Computed values

We ran PBEsol on r2SCAN geometries on interstitial Be in amorphous MoN (optimized from starting points in the largest free-volume pockets, avg. over sites) (remark: the same calculation in r2SCAN missed its lab check; a learned potential made the glass; single hops understate the barrier to diffusion) and found that its lowest hopping barrier (single jump) is 0.74 eV.